{"formula": "Ni6MgLa12", "sg": "Im-3", "xc": "r2SCAN", "formation enthalpy [eV/atom]": -0.2}
{"formula": "Ba8IrCu2", "sg": "C2/m", "xc": "r2SCAN+rVV10", "volume [Å3/atom]": 49}
{"formula": "Li2TlPdBr6", "sg": "P-1", "xc": "r2SCAN+rVV10 shifted to the HSE06 gap", "refractive index at 589 nm in a direction 21° from the a axis": 2.64, "RI at 589 nm (vibration direction 34° from b)": 2.86, "refractive index at 34° from [001] at a wavelength of 589 nm": 3.45}
{"formula": "CeP2Se6", "sg": "P42/m", "xc": "r2SCAN+rVV10", "volume [Å3/atom]": 28}